An O atom (bonded to 1 H at 0.97 Å, 1 Zn at 2.15 Å and 2 In at 2.30 to 2.40 Å; bonded to the added H; 6.9 Å into the amorphous InGaZnO4 from the other interface) at an O vacancy with added 2 H (charge +2; 6.8 Å into the amorphous InGaZnO4 from the interface) in a stack of amorphous InGaZnO$_{4}$ with an amorphous Al$_{2}$O$_{3}$ overlayer was studied in r2SCAN ΔSCF on HSE06 geometries (remark: atoms' shifts narrowly missed their lab check; one small model of the interface; includes a wider rearrangement of the stack; atoms move off their sites), where its O 1s chemical shift from the average binding energy in the bulk-like region of the amorphous InGaZnO$_{4}$ in the absence of the defect equals 1.94 eV.